Relaxed structures from a DFT study of the etch step (*Si)2(*SiH)Si(NH2) + H2O(g) → (*Si)2Si(NH2)(OH) + *SiH2 (H2O breaking the Si-Si dimer bond) on Si(100)-(2×1), with one NH2 and one H on each dimer, and every NH2 on the same side of the row

They can include metastable forms, forms that only their symmetry keeps from distorting, and reference structures, such as a clean host or a free molecule. Many lattices were held, and may come from another functional. Learned potentials proposed many of the starting structures, and made any amorphous part.

A slab (30 H, 4 N, 1 O and 56 Si atoms), relaxed in r2SCAN+rVV10 with the first 32 atoms held:
91
Lattice="10.8715 0 0 0 10.8715 0 0 0 27.5" pbc="T T F"
H 0.806 0.806 6.005
H 6.239 0.804 6
H 1.912 1.912 6.005
H 7.35 1.914 6
H 3.524 3.524 6.005
H 8.957 3.522 6
H 4.63 4.63 6.005
H 10.068 4.632 6
H 0.804 6.239 6
H 6.242 6.242 6.005
H 7.348 7.348 6.005
H 1.914 7.35 6
H 3.522 8.957 6
H 8.959 8.959 6.005
H 4.632 10.068 6
H 10.066 10.066 6.005
Si 0 0 6.928
Si 5.436 0 6.928
Si 2.718 2.718 6.928
Si 8.154 2.718 6.928
Si 0 5.436 6.928
Si 5.436 5.436 6.928
Si 2.718 8.154 6.928
Si 8.154 8.154 6.928
Si 4.077 1.359 8.287
Si 9.513 1.359 8.287
Si 1.359 4.077 8.287
Si 6.795 4.077 8.287
Si 4.077 6.795 8.287
Si 9.513 6.795 8.287
Si 1.359 9.513 8.287
Si 6.795 9.513 8.287
Si 8.13 0.023 9.641
Si 5.452 2.696 9.642
Si 10.85 2.742 9.642
Si 8.179 5.415 9.641
Si 2.694 5.458 9.643
Si 0.023 8.126 9.64
Si 5.413 8.178 9.642
Si 2.742 10.852 9.642
Si 1.365 1.367 10.918
Si 4.071 4.076 10.921
Si 6.797 6.797 10.914
Si 9.511 9.506 10.909
Si 6.789 1.358 11.074
Si 9.517 4.081 11.078
Si 1.357 6.791 11.081
Si 4.076 9.514 11.078
Si 5.443 5.431 12.225
Si 8.154 8.155 12.236
Si 0.012 10.857 12.212
Si 2.711 2.728 12.254
Si 8.155 2.716 12.46
Si 0.009 5.428 12.49
Si 2.727 8.143 12.472
Si 5.439 10.867 12.481
Si 9.597 1.281 13.678
Si 4.008 1.433 13.725
Si 6.728 4.144 13.713
Si 4.172 6.726 13.709
Si 9.439 6.865 13.72
Si 6.882 9.448 13.733
Si 1.291 9.575 13.711
Si 1.452 4.025 13.771
Si 2.202 0.506 14.919
Si 0.488 2.212 14.935
Si 4.937 3.226 14.936
Si 7.641 5.941 14.93
Si 10.364 8.662 14.929
Si 3.27 4.972 14.998
Si 5.948 7.668 14.964
Si 8.684 10.395 14.952
H 2.563 0.131 16.327
H 5.339 2.837 16.326
H 8.022 5.559 16.327
H 10.742 8.295 16.331
N 8.422 0.065 16.595
N 0.059 2.586 16.604
N 3.073 5.483 16.637
N 5.618 8.145 16.604
H 7.808 0.866 16.7
H 10.499 3.494 16.743
H 5.17 9.043 16.734
H 2.493 6.292 16.819
H 10.331 1.88 17.027
H 5.149 7.451 17.177
H 2.889 4.734 17.306
H 8.136 10.223 17.257
H 1.661 2.701 17.544
H 3.077 2.133 17.807
O 2.527 2.906 17.967

A slab (30 H, 4 N, 1 O and 56 Si atoms), relaxed in r2SCAN+rVV10 with the first 32 atoms held:
91
Lattice="10.8715 0 0 0 10.8715 0 0 0 27.5" pbc="T T F"
H 0.806 0.806 6.005
H 6.239 0.804 6
H 1.912 1.912 6.005
H 7.35 1.914 6
H 3.524 3.524 6.005
H 8.957 3.522 6
H 4.63 4.63 6.005
H 10.068 4.632 6
H 0.804 6.239 6
H 6.242 6.242 6.005
H 7.348 7.348 6.005
H 1.914 7.35 6
H 3.522 8.957 6
H 8.959 8.959 6.005
H 4.632 10.068 6
H 10.066 10.066 6.005
Si 0 0 6.928
Si 5.436 0 6.928
Si 2.718 2.718 6.928
Si 8.154 2.718 6.928
Si 0 5.436 6.928
Si 5.436 5.436 6.928
Si 2.718 8.154 6.928
Si 8.154 8.154 6.928
Si 4.077 1.359 8.287
Si 9.513 1.359 8.287
Si 1.359 4.077 8.287
Si 6.795 4.077 8.287
Si 4.077 6.795 8.287
Si 9.513 6.795 8.287
Si 1.359 9.513 8.287
Si 6.795 9.513 8.287
Si 8.132 0.023 9.64
Si 5.454 2.697 9.644
Si 10.849 2.742 9.643
Si 8.178 5.413 9.64
Si 2.695 5.458 9.642
Si 0.024 8.127 9.641
Si 5.412 8.178 9.642
Si 2.741 10.851 9.64
Si 1.361 1.36 10.917
Si 4.071 4.077 10.924
Si 6.797 6.795 10.912
Si 9.513 9.509 10.911
Si 6.794 1.359 11.073
Si 9.514 4.082 11.081
Si 1.36 6.791 11.081
Si 4.073 9.514 11.077
Si 2.714 2.715 12.246
Si 5.443 5.435 12.23
Si 8.157 8.151 12.229
Si 0.01 10.859 12.224
Si 8.157 2.714 12.469
Si 0.007 5.431 12.489
Si 2.723 8.146 12.474
Si 5.443 10.866 12.471
Si 9.597 1.282 13.694
Si 4.011 1.423 13.718
Si 1.416 3.982 13.75
Si 6.73 4.148 13.717
Si 4.167 6.729 13.716
Si 9.446 6.874 13.723
Si 6.877 9.441 13.715
Si 1.292 9.578 13.719
Si 2.212 0.507 14.921
Si 4.925 3.234 14.92
Si 3.212 4.947 14.929
Si 7.656 5.938 14.931
Si 10.358 8.675 14.938
Si 8.659 10.397 14.949
Si 0.467 2.196 14.991
Si 5.967 7.655 14.961
H 2.609 0.117 16.314
H 5.296 2.868 16.328
H 8.016 5.572 16.337
H 10.734 8.296 16.337
N 8.329 0.079 16.573
H 7.726 0.892 16.632
N 10.774 2.581 16.576
N 2.738 5.346 16.581
N 5.702 8.11 16.621
H 1.768 5.621 16.694
H 5.005 8.806 16.849
H 10.072 1.94 16.934
H 3.319 6.036 17.045
H 7.978 10.247 17.214
H 0.644 2.701 17.268
H 5.775 7.417 17.352
H 2.732 3.753 17.55
H 3.197 2.283 17.691
O 2.526 2.9 17.998

A slab (30 H, 4 N, 1 O and 56 Si atoms), relaxed in r2SCAN+rVV10 with the first 32 atoms held:
91
Lattice="10.8715 0 0 0 10.8715 0 0 0 27.5" pbc="T T F"
H 0.806 0.806 6.005
H 6.239 0.804 6
H 1.912 1.912 6.005
H 7.35 1.914 6
H 3.524 3.524 6.005
H 8.957 3.522 6
H 4.63 4.63 6.005
H 10.068 4.632 6
H 0.804 6.239 6
H 6.242 6.242 6.005
H 7.348 7.348 6.005
H 1.914 7.35 6
H 3.522 8.957 6
H 8.959 8.959 6.005
H 4.632 10.068 6
H 10.066 10.066 6.005
Si 0 0 6.928
Si 5.436 0 6.928
Si 2.718 2.718 6.928
Si 8.154 2.718 6.928
Si 0 5.436 6.928
Si 5.436 5.436 6.928
Si 2.718 8.154 6.928
Si 8.154 8.154 6.928
Si 4.077 1.359 8.287
Si 9.513 1.359 8.287
Si 1.359 4.077 8.287
Si 6.795 4.077 8.287
Si 4.077 6.795 8.287
Si 9.513 6.795 8.287
Si 1.359 9.513 8.287
Si 6.795 9.513 8.287
Si 8.127 0.024 9.64
Si 5.451 2.697 9.644
Si 10.852 2.741 9.643
Si 8.179 5.414 9.64
Si 2.695 5.456 9.643
Si 0.025 8.125 9.639
Si 5.412 8.181 9.642
Si 2.742 10.853 9.642
Si 1.366 1.365 10.922
Si 4.07 4.075 10.928
Si 6.797 6.798 10.909
Si 9.51 9.507 10.902
Si 6.786 1.358 11.076
Si 9.516 4.079 11.078
Si 1.362 6.791 11.081
Si 4.076 9.518 11.08
Si 5.446 5.436 12.224
Si 8.155 8.155 12.228
Si 0.008 10.854 12.209
Si 2.722 2.713 12.264
Si 5.432 0.001 12.487
Si 8.153 2.715 12.461
Si 0.009 5.429 12.487
Si 2.725 8.149 12.473
Si 9.595 1.278 13.675
Si 6.718 4.139 13.709
Si 4.173 6.729 13.711
Si 9.445 6.871 13.716
Si 6.881 9.448 13.721
Si 1.292 9.585 13.708
Si 4.008 1.43 13.76
Si 1.435 4.002 13.762
Si 7.651 5.932 14.914
Si 10.368 8.668 14.925
Si 8.678 10.393 14.948
Si 2.203 0.493 14.952
Si 0.483 2.192 14.951
Si 4.935 3.239 14.958
Si 3.231 4.967 14.959
Si 5.97 7.66 14.96
H 2.541 0.061 16.339
H 5.381 2.893 16.339
H 8.021 5.561 16.32
H 10.742 8.293 16.326
N 8.394 0.061 16.587
N 0.03 2.588 16.605
N 2.79 5.47 16.585
N 5.715 8.125 16.618
H 7.8 0.879 16.674
H 10.387 3.456 16.714
H 1.8 5.521 16.789
H 5.099 8.898 16.835
H 3.232 6.319 16.916
H 10.363 1.85 17.055
H 8.049 10.222 17.223
H 5.676 7.419 17.339
H 1.862 2.6 17.373
O 2.834 2.635 17.462
H 3.017 3.589 17.452

A slab (30 H, 4 N, 1 O and 56 Si atoms), relaxed in r2SCAN+rVV10 with the first 32 atoms held:
91
Lattice="10.8715 0 0 0 10.8715 0 0 0 27.5" pbc="T T F"
H 0.806 0.806 6.005
H 6.239 0.804 6
H 1.912 1.912 6.005
H 7.35 1.914 6
H 3.524 3.524 6.005
H 8.957 3.522 6
H 4.63 4.63 6.005
H 10.068 4.632 6
H 0.804 6.239 6
H 6.242 6.242 6.005
H 7.348 7.348 6.005
H 1.914 7.35 6
H 3.522 8.957 6
H 8.959 8.959 6.005
H 4.632 10.068 6
H 10.066 10.066 6.005
Si 0 0 6.928
Si 5.436 0 6.928
Si 2.718 2.718 6.928
Si 8.154 2.718 6.928
Si 0 5.436 6.928
Si 5.436 5.436 6.928
Si 2.718 8.154 6.928
Si 8.154 8.154 6.928
Si 4.077 1.359 8.287
Si 9.513 1.359 8.287
Si 1.359 4.077 8.287
Si 6.795 4.077 8.287
Si 4.077 6.795 8.287
Si 9.513 6.795 8.287
Si 1.359 9.513 8.287
Si 6.795 9.513 8.287
Si 8.13 0.025 9.642
Si 5.46 2.699 9.642
Si 10.846 2.742 9.641
Si 8.171 5.413 9.642
Si 2.696 5.46 9.643
Si 0.026 8.133 9.64
Si 5.412 8.176 9.643
Si 2.74 10.844 9.639
Si 1.356 1.353 10.907
Si 4.084 4.085 10.919
Si 6.789 6.792 10.92
Si 9.516 9.515 10.912
Si 6.794 1.363 11.079
Si 9.506 4.076 11.076
Si 1.364 6.8 11.08
Si 4.074 9.509 11.081
Si 0 0.001 12.235
Si 2.729 2.703 12.21
Si 8.163 8.147 12.218
Si 5.431 5.444 12.257
Si 8.154 2.716 12.485
Si -0.001 5.436 12.462
Si 2.728 8.146 12.494
Si 5.441 10.865 12.47
Si 9.599 1.294 13.732
Si 4.009 1.428 13.712
Si 1.443 4 13.674
Si 6.724 4.154 13.736
Si 9.442 6.863 13.714
Si 6.89 9.442 13.696
Si 1.285 9.585 13.722
Si 4.172 6.743 13.774
Si 2.211 0.512 14.928
Si 0.529 2.244 14.949
Si 4.921 3.222 14.934
Si 3.207 4.926 14.932
Si 7.657 5.946 14.948
Si 10.357 8.661 14.927
Si 5.992 7.694 14.995
Si 8.662 10.383 14.957
H 2.589 0.145 16.331
H 5.273 2.835 16.336
H 8.07 5.565 16.334
H 10.735 8.281 16.326
N 0.252 2.788 16.592
N 2.744 5.308 16.598
N 5.785 8.246 16.624
N 8.311 10.847 16.599
H 7.853 0.871 16.716
H 10.48 3.568 16.679
H 2.27 6.201 16.701
H 5.194 9.056 16.763
H 2.14 4.591 16.998
H 7.809 10.147 17.138
H 10.833 2.066 17.244
H 5.577 7.522 17.312
H 4.293 5.49 17.545
O 5.188 5.701 17.91
H 5.287 5.159 18.697

A slab (30 H, 4 N, 1 O and 56 Si atoms), relaxed in r2SCAN+rVV10 with the first 32 atoms held:
91
Lattice="10.8715 0 0 0 10.8715 0 0 0 27.5" pbc="T T F"
H 0.806 0.806 6.005
H 6.239 0.804 6
H 1.912 1.912 6.005
H 7.35 1.914 6
H 3.524 3.524 6.005
H 8.957 3.522 6
H 4.63 4.63 6.005
H 10.068 4.632 6
H 0.804 6.239 6
H 6.242 6.242 6.005
H 7.348 7.348 6.005
H 1.914 7.35 6
H 3.522 8.957 6
H 8.959 8.959 6.005
H 4.632 10.068 6
H 10.066 10.066 6.005
Si 0 0 6.928
Si 5.436 0 6.928
Si 2.718 2.718 6.928
Si 8.154 2.718 6.928
Si 0 5.436 6.928
Si 5.436 5.436 6.928
Si 2.718 8.154 6.928
Si 8.154 8.154 6.928
Si 4.077 1.359 8.287
Si 9.513 1.359 8.287
Si 1.359 4.077 8.287
Si 6.795 4.077 8.287
Si 4.077 6.795 8.287
Si 9.513 6.795 8.287
Si 1.359 9.513 8.287
Si 6.795 9.513 8.287
Si 8.128 0.026 9.641
Si 5.46 2.696 9.644
Si 10.87 2.734 9.642
Si 8.159 5.421 9.641
Si 2.694 5.46 9.644
Si 0.02 8.133 9.64
Si 5.422 8.153 9.643
Si 2.735 10.861 9.637
Si 4.082 4.083 10.92
Si 9.511 9.517 10.914
Si 1.389 1.378 10.951
Si 9.513 4.078 11.033
Si 6.769 6.763 10.964
Si 4.073 9.504 11.031
Si 6.793 1.36 11.081
Si 1.355 6.799 11.076
Si 0.004 0.01 12.229
Si 8.144 8.156 12.229
Si 2.767 2.746 12.286
Si 5.391 5.403 12.315
Si 8.184 2.735 12.443
Si 10.846 5.428 12.443
Si 2.726 8.173 12.446
Si 5.42 10.833 12.434
Si 9.598 1.307 13.711
Si 4.026 1.377 13.728
Si 1.402 4.017 13.703
Si 6.762 4.123 13.741
Si 4.125 6.78 13.747
Si 9.428 6.866 13.709
Si 6.871 9.454 13.713
Si 1.288 9.585 13.702
Si 2.196 0.498 14.93
Si 7.644 5.946 14.943
Si 10.341 8.689 14.895
Si 8.668 10.4 14.941
Si 0.506 2.238 14.967
Si 5.677 2.464 15
Si 5.959 7.68 14.968
H 6.727 1.397 15.056
Si 2.717 5.418 15.054
H 0.643 6.354 15.762
O 3.807 4.63 16.028
N 1.577 6.175 16.106
H 2.564 0.116 16.331
H 8.034 5.598 16.347
H 10.666 8.363 16.32
H 5.382 2.73 16.431
N 0.213 2.747 16.594
N 5.715 8.169 16.623
N 8.455 10.819 16.622
H 3.405 4.046 16.683
H 1.867 6.951 16.689
H 7.822 0.719 16.8
H 0.1 3.731 16.795
H 5.192 9.022 16.783
H 10.511 2.172 17.197
H 8.196 10.045 17.225
H 5.414 7.457 17.277

A slab (30 H, 4 N, 1 O and 56 Si atoms), relaxed in r2SCAN+rVV10 with the first 32 atoms held:
91
Lattice="10.8715 0 0 0 10.8715 0 0 0 27.5" pbc="T T F"
H 0.806 0.806 6.005
H 6.239 0.804 6
H 1.912 1.912 6.005
H 7.35 1.914 6
H 3.524 3.524 6.005
H 8.957 3.522 6
H 4.63 4.63 6.005
H 10.068 4.632 6
H 0.804 6.239 6
H 6.242 6.242 6.005
H 7.348 7.348 6.005
H 1.914 7.35 6
H 3.522 8.957 6
H 8.959 8.959 6.005
H 4.632 10.068 6
H 10.066 10.066 6.005
Si 0 0 6.928
Si 5.436 0 6.928
Si 2.718 2.718 6.928
Si 8.154 2.718 6.928
Si 0 5.436 6.928
Si 5.436 5.436 6.928
Si 2.718 8.154 6.928
Si 8.154 8.154 6.928
Si 4.077 1.359 8.287
Si 9.513 1.359 8.287
Si 1.359 4.077 8.287
Si 6.795 4.077 8.287
Si 4.077 6.795 8.287
Si 9.513 6.795 8.287
Si 1.359 9.513 8.287
Si 6.795 9.513 8.287
Si 8.129 0.023 9.64
Si 5.452 2.695 9.642
Si 10.851 2.742 9.643
Si 8.18 5.414 9.64
Si 2.695 5.457 9.643
Si 0.023 8.125 9.639
Si 5.413 8.178 9.642
Si 2.742 10.852 9.642
Si 1.366 1.366 10.919
Si 4.07 4.073 10.922
Si 6.798 6.795 10.912
Si 9.509 9.505 10.906
Si 6.788 1.358 11.075
Si 9.518 4.081 11.079
Si 1.357 6.79 11.08
Si 4.076 9.515 11.079
Si 5.445 5.428 12.221
Si 8.154 8.153 12.234
Si 0.011 10.854 12.209
Si 2.713 2.725 12.26
Si 8.153 2.717 12.461
Si 0.01 5.427 12.492
Si 2.725 8.144 12.47
Si 5.437 10.869 12.484
Si 9.596 1.279 13.673
Si 4.007 1.433 13.736
Si 6.724 4.142 13.714
Si 4.172 6.723 13.7
Si 9.439 6.865 13.721
Si 6.881 9.447 13.731
Si 1.291 9.579 13.71
Si 1.452 4.024 13.775
Si 2.202 0.502 14.933
Si 0.488 2.206 14.931
Si 4.938 3.226 14.949
Si 7.639 5.94 14.927
Si 10.364 8.664 14.926
Si 8.683 10.395 14.948
Si 3.272 4.974 14.997
Si 5.946 7.664 14.957
H 2.553 0.114 16.335
H 5.349 2.845 16.336
H 8.018 5.561 16.326
H 10.741 8.298 16.33
N 8.41 0.062 16.593
N 0.024 2.585 16.597
N 3.063 5.52 16.627
N 5.602 8.133 16.599
H 7.771 0.846 16.686
H 10.419 3.476 16.702
H 5.153 9.033 16.718
H 2.478 6.334 16.771
H 10.296 1.864 16.997
H 5.102 7.438 17.145
H 8.119 10.211 17.244
H 2.856 4.797 17.316
H 1.568 2.77 17.547
O 2.457 2.983 17.926
H 2.556 2.423 18.7

A slab (30 H, 4 N, 1 O and 56 Si atoms), relaxed in r2SCAN+rVV10 with the first 32 atoms held:
91
Lattice="10.8715 0 0 0 10.8715 0 0 0 27.5" pbc="T T F"
H 0.806 0.806 6.005
H 6.239 0.804 6
H 1.912 1.912 6.005
H 7.35 1.914 6
H 3.524 3.524 6.005
H 8.957 3.522 6
H 4.63 4.63 6.005
H 10.068 4.632 6
H 0.804 6.239 6
H 6.242 6.242 6.005
H 7.348 7.348 6.005
H 1.914 7.35 6
H 3.522 8.957 6
H 8.959 8.959 6.005
H 4.632 10.068 6
H 10.066 10.066 6.005
Si 0 0 6.928
Si 5.436 0 6.928
Si 2.718 2.718 6.928
Si 8.154 2.718 6.928
Si 0 5.436 6.928
Si 5.436 5.436 6.928
Si 2.718 8.154 6.928
Si 8.154 8.154 6.928
Si 4.077 1.359 8.287
Si 9.513 1.359 8.287
Si 1.359 4.077 8.287
Si 6.795 4.077 8.287
Si 4.077 6.795 8.287
Si 9.513 6.795 8.287
Si 1.359 9.513 8.287
Si 6.795 9.513 8.287
Si 8.129 0.023 9.641
Si 5.452 2.696 9.642
Si 10.85 2.742 9.642
Si 8.179 5.415 9.641
Si 2.694 5.458 9.643
Si 0.023 8.126 9.639
Si 5.414 8.178 9.642
Si 2.743 10.852 9.642
Si 1.366 1.367 10.919
Si 4.071 4.075 10.921
Si 6.798 6.796 10.914
Si 9.51 9.505 10.908
Si 6.788 1.358 11.075
Si 9.517 4.08 11.079
Si 1.356 6.791 11.081
Si 4.077 9.514 11.079
Si 5.444 5.428 12.223
Si 8.155 8.153 12.236
Si 0.012 10.855 12.21
Si 2.712 2.727 12.257
Si 8.153 2.717 12.461
Si 0.008 5.428 12.491
Si 2.726 8.143 12.471
Si 5.439 10.867 12.482
Si 9.596 1.279 13.673
Si 4.008 1.433 13.728
Si 6.726 4.143 13.714
Si 4.17 6.721 13.705
Si 9.439 6.864 13.723
Si 6.882 9.448 13.732
Si 1.291 9.576 13.71
Si 1.451 4.026 13.772
Si 2.2 0.506 14.923
Si 0.485 2.211 14.931
Si 4.935 3.226 14.941
Si 7.637 5.941 14.93
Si 10.366 8.662 14.928
Si 8.687 10.394 14.949
Si 3.268 4.969 15
Si 5.944 7.667 14.957
H 2.557 0.128 16.331
H 5.335 2.844 16.333
H 8.013 5.559 16.329
H 10.744 8.3 16.331
N 8.425 0.062 16.594
N 0.036 2.589 16.597
N 3.068 5.49 16.638
N 5.601 8.139 16.598
H 7.814 0.865 16.693
H 10.448 3.486 16.717
H 5.165 9.045 16.722
H 2.467 6.287 16.807
H 10.314 1.873 17.013
H 5.097 7.449 17.147
H 8.126 10.219 17.25
H 2.887 4.745 17.311
H 1.597 2.735 17.552
H 2.938 2.093 17.986
O 2.464 2.929 17.984

A slab (30 H, 4 N, 1 O and 56 Si atoms), relaxed in r2SCAN+rVV10 with the first 32 atoms held:
91
Lattice="10.8715 0 0 0 10.8715 0 0 0 27.5" pbc="T T F"
H 0.806 0.806 6.005
H 6.239 0.804 6
H 1.912 1.912 6.005
H 7.35 1.914 6
H 3.524 3.524 6.005
H 8.957 3.522 6
H 4.63 4.63 6.005
H 10.068 4.632 6
H 0.804 6.239 6
H 6.242 6.242 6.005
H 7.348 7.348 6.005
H 1.914 7.35 6
H 3.522 8.957 6
H 8.959 8.959 6.005
H 4.632 10.068 6
H 10.066 10.066 6.005
Si 0 0 6.928
Si 5.436 0 6.928
Si 2.718 2.718 6.928
Si 8.154 2.718 6.928
Si 0 5.436 6.928
Si 5.436 5.436 6.928
Si 2.718 8.154 6.928
Si 8.154 8.154 6.928
Si 4.077 1.359 8.287
Si 9.513 1.359 8.287
Si 1.359 4.077 8.287
Si 6.795 4.077 8.287
Si 4.077 6.795 8.287
Si 9.513 6.795 8.287
Si 1.359 9.513 8.287
Si 6.795 9.513 8.287
Si 8.129 0.024 9.642
Si 5.458 2.697 9.64
Si 10.85 2.741 9.64
Si 8.173 5.415 9.643
Si 2.695 5.46 9.643
Si 0.024 8.131 9.64
Si 5.413 8.176 9.642
Si 2.743 10.845 9.641
Si 1.36 1.356 10.911
Si 4.078 4.078 10.917
Si 6.79 6.795 10.922
Si 9.515 9.512 10.912
Si 6.791 1.361 11.077
Si 9.512 4.076 11.073
Si 1.361 6.8 11.081
Si 4.077 9.507 11.081
Si 2.727 2.705 12.225
Si 5.433 5.433 12.244
Si 8.162 8.151 12.229
Si 0.004 10.868 12.228
Si 8.16 2.712 12.471
Si 0.003 5.432 12.47
Si 2.725 8.149 12.49
Si 5.44 10.864 12.474
Si 9.595 1.287 13.714
Si 4.01 1.423 13.719
Si 1.442 4 13.698
Si 6.727 4.14 13.716
Si 4.135 6.699 13.749
Si 9.447 6.863 13.719
Si 6.886 9.446 13.715
Si 1.29 9.59 13.723
Si 2.203 0.519 14.938
Si 4.929 3.224 14.921
Si 7.64 5.949 14.921
Si 5.929 7.665 14.929
Si 10.373 8.655 14.931
Si 0.504 2.241 14.951
Si 3.187 4.915 14.991
Si 8.684 10.373 14.96
H 2.577 0.14 16.337
H 5.323 2.836 16.315
H 8.008 5.579 16.329
H 10.734 8.292 16.337
N 0.17 2.786 16.577
H 10.436 3.597 16.643
N 2.627 5.302 16.578
N 5.455 8.069 16.582
N 8.419 10.829 16.62
H 4.483 8.339 16.693
H 7.719 0.652 16.845
H 1.922 4.665 16.936
H 6.032 8.766 17.04
H 10.695 2.076 17.213
H 3.367 5.421 17.27
H 8.481 10.13 17.348
H 5.448 6.478 17.565
H 5.934 5.018 17.704
O 5.254 5.624 18.014

A slab (30 H, 4 N, 1 O and 56 Si atoms), relaxed in r2SCAN+rVV10 with the first 32 atoms held:
91
Lattice="10.8715 0 0 0 10.8715 0 0 0 27.5" pbc="T T F"
H 0.806 0.806 6.005
H 6.239 0.804 6
H 1.912 1.912 6.005
H 7.35 1.914 6
H 3.524 3.524 6.005
H 8.957 3.522 6
H 4.63 4.63 6.005
H 10.068 4.632 6
H 0.804 6.239 6
H 6.242 6.242 6.005
H 7.348 7.348 6.005
H 1.914 7.35 6
H 3.522 8.957 6
H 8.959 8.959 6.005
H 4.632 10.068 6
H 10.066 10.066 6.005
Si 0 0 6.928
Si 5.436 0 6.928
Si 2.718 2.718 6.928
Si 8.154 2.718 6.928
Si 0 5.436 6.928
Si 5.436 5.436 6.928
Si 2.718 8.154 6.928
Si 8.154 8.154 6.928
Si 4.077 1.359 8.287
Si 9.513 1.359 8.287
Si 1.359 4.077 8.287
Si 6.795 4.077 8.287
Si 4.077 6.795 8.287
Si 9.513 6.795 8.287
Si 1.359 9.513 8.287
Si 6.795 9.513 8.287
Si 8.131 0.025 9.642
Si 5.46 2.699 9.642
Si 10.846 2.741 9.64
Si 8.171 5.413 9.642
Si 2.696 5.46 9.642
Si 0.026 8.132 9.641
Si 5.412 8.176 9.643
Si 2.741 10.843 9.639
Si 1.356 1.351 10.906
Si 4.084 4.085 10.918
Si 6.789 6.792 10.921
Si 9.515 9.514 10.912
Si 6.795 1.363 11.079
Si 9.505 4.075 11.075
Si 1.364 6.8 11.079
Si 4.075 9.508 11.08
Si 0.001 0 12.234
Si 2.728 2.702 12.207
Si 8.161 8.148 12.221
Si 5.432 5.442 12.256
Si 8.155 2.716 12.485
Si 10.87 5.436 12.46
Si 2.729 8.145 12.492
Si 5.443 10.864 12.468
Si 9.601 1.294 13.731
Si 4.01 1.426 13.707
Si 1.442 3.999 13.672
Si 6.725 4.152 13.736
Si 9.441 6.861 13.713
Si 6.89 9.444 13.701
Si 1.285 9.583 13.719
Si 4.172 6.741 13.771
Si 2.213 0.509 14.923
Si 0.532 2.24 14.948
Si 4.92 3.219 14.931
Si 3.206 4.923 14.929
Si 7.656 5.945 14.948
Si 10.358 8.659 14.925
Si 5.989 7.692 14.995
Si 8.666 10.383 14.958
H 2.59 0.144 16.327
H 5.27 2.83 16.333
H 8.067 5.566 16.334
H 10.737 8.28 16.324
N 0.267 2.779 16.595
N 2.738 5.303 16.593
N 5.78 8.235 16.625
N 8.331 10.851 16.602
H 7.875 0.875 16.724
H 10.49 3.554 16.691
H 2.255 6.192 16.693
H 5.204 9.055 16.773
H 2.139 4.581 16.991
H 10.858 2.052 17.246
H 7.841 10.153 17.153
H 5.569 7.511 17.312
H 4.282 5.484 17.539
O 5.176 5.688 17.911
H 5.262 5.149 18.7
